fcc Au | GGA-PBEsol | electronic DOS in a window of about ±0.2 eV centered on the Fermi energy 0.283 states/eV per atom | avg. Fermi velocity vF 13.39 10⁵ m/s | isotropic shear modulus μ (Hill approximation) 24.86 GPa | Young's modulus (Voigt–Reuss–Hill average) 71.27 GPa | c44 37.00 GPa | polycrystalline transverse sound velocity 1.135 km/s; vs measured: shear modulus 28.5 GPa (fcc), Young's modulus 80 GPa (fcc, 298 K), C44 41.5 GPa (fcc, single crystal, 298 K, adiabatic), transverse speed of sound 1200 m/s (293 K, hard-drawn)